Calculated properties

1. CH₂C(O)O on Mo(110): rev-vdW-DF2 shortest bond from adsorbate C to surface Mo 2.42 Å, shortest bond from adsorbate O to surface Mo 2.17 Å, C-H bond length within the adsorbate 1.09 Å, C-C bond length within the adsorbate 1.39 Å, C-O bond length within the adsorbate 1.35 Å